Task: estimate the DFT-HSE06 result for Cu replacing Fe in FeRh2Se4 (#2) (1 out of 4) (remark: doubtful: the cells may be in different spin or electronic states, so their differences needn't come from the stated change).
Answer: density of states N(E) averaged over approximately EF ± 0.4 eV 0.200 states/eV per atom, spin polarization P close to the Fermi level -29.94 %, net magnetic moment of the simulation cell (spin only) 0.638 μ_B and largest atomic spin magnetic moment 3.266 μ_B

Task: estimate the DFT-HSE06 result for a neutral Rh-on-Ge antisite defect (9-fold site) in ZrRh6Ge4 (#187) (33-atom host supercell).
Answer: density of states N(E) averaged over approximately EF ± 0.4 eV 0.399 states/eV per atom